Simulation summary

Ge₈SiC (Imm2), neutral C vacancy, 50-atom simulation cell by r²SCAN -> mean outward shift of the defect site's first shell of neighbours 0.149 Å, largest shift of a host atom 0.281 Å
Pb₂Pt (I4/mcm), Ag incorporated on the Pb sublattice, 1 in every 16 substituted by WC (remark: doubtful: it includes the strain energy of another functional's geometry) -> substitution energy 0.42 eV
PdTiTe₄ (P-3m1), Co incorporated on the Pd sublattice, 1 in every 4 substituted by PBEsol (remark: doubtful: it includes the strain energy of another functional's geometry) -> substitution energy 0.34 eV
Zr8Ni (I4/mmm) by PET-OMat-S (machine-learned potential) -> volume 21.4 Å³/atom